## Ba2Al6S11 in P1
DFT (PBEsol) results
fully quasi-harmonic average linear thermal expansivity at 300 K using the PBEsol functional: 12.3 10⁻⁶/K
proportion of the positive thermal expansion contribution cancelled by negative-Grüneisen phonons at 300 K in PBEsol: 0.0 %

## lutetium scandate in Pnma
DFT (PBEsol) results
fully quasi-harmonic average linear thermal expansivity at 300 K using the PBEsol functional: 6.7 10⁻⁶/K
proportion of the positive thermal expansion contribution cancelled by negative-Grüneisen phonons at 300 K in PBEsol: 0.0 %

## Rb2Lu3AuO6 in R-3m
PBEsol, fully quasi-harmonic results
fully quasi-harmonic average linear thermal expansivity at 300 K using the PBEsol functional: 11.2 10⁻⁶/K

## potassium peroxide in Cmce
PBEsol, fully quasi-harmonic results
fully quasi-harmonic average linear thermal expansivity at 300 K using the PBEsol functional: 35.7 10⁻⁶/K

## Li2LuYO4 in P2_1/m
DFT (PBEsol) results
fully quasi-harmonic average linear thermal expansivity at 300 K using the PBEsol functional: 10.4 10⁻⁶/K
proportion of the positive thermal expansion contribution cancelled by negative-Grüneisen phonons at 300 K in PBEsol: 0.0 %

## Zr4Rh4Si7 in I4/mmm
DFT (PBEsol) results
fully quasi-harmonic average linear thermal expansivity at 300 K using the PBEsol functional: 8.1 10⁻⁶/K
proportion of the positive thermal expansion contribution cancelled by negative-Grüneisen phonons at 300 K in PBEsol: 2 %

## Lu2Se3 in Fddd
DFT (PBEsol) results
fully quasi-harmonic average linear thermal expansivity at 300 K using the PBEsol functional: 11.3 10⁻⁶/K
PBEsol thermal expansion mode cancellation ratio −α_neg/α_pos at 300 K: 0.0 %

## YRh2Ge2 in I4/mmm
PBEsol, fully quasi-harmonic results
fully quasi-harmonic average linear thermal expansivity at 300 K using the PBEsol functional: 10.1 10⁻⁶/K

## Ra2YTaO6 in Fm-3m
DFT (PBEsol) results
fully quasi-harmonic average linear thermal expansivity at 300 K using the PBEsol functional: 7.4 10⁻⁶/K
PBEsol thermal expansion mode cancellation ratio −α_neg/α_pos at 300 K: 4 %

## α-silver aluminate
DFT (PBEsol) results
fully quasi-harmonic average linear thermal expansivity at 300 K using the PBEsol functional: 8.2 10⁻⁶/K
PBEsol thermal expansion mode cancellation ratio −α_neg/α_pos at 300 K: 0.0 %

## Y2ScPt3 in Immm
PBEsol, fully quasi-harmonic results
fully quasi-harmonic average linear thermal expansivity at 300 K using the PBEsol functional: 10.6 10⁻⁶/K

## ZnGa2GeN4 in I-4
DFT (PBEsol) results
fully quasi-harmonic average linear thermal expansivity at 300 K using the PBEsol functional: 4.2 10⁻⁶/K
proportion of the positive thermal expansion contribution cancelled by negative-Grüneisen phonons at 300 K in PBEsol: 3 %